First-principles data

Compound  Symmetry  System  Method  Remark  Quadrupole coupling constant e²qQ/h of ⁷⁵As [MHz]  net spin within the atom's Voronoi cell [electrons]
rutile germanium dioxide  -  As_Ge–As_Ge center, charge +1, spin 1/2, about C2v symmetry, nucleus: As with 6 O at 1.81 to 1.87 Å, part of the defect, 2.95 Å from the atom with the most spin  PBEsol on HSE06 geometries  this charge is never the stable one  34.4  0.023
zinc-blende GaAs  F-43m  interstitial W, charge +3, spin 3/2, about Td symmetry, nucleus: As with 4 Ga at 2.45 to 2.47 Å, 6.33 Å from the atom with the most spin, mean of 24 alike  r²SCAN on HSE06 geometries  -  12.6  0.003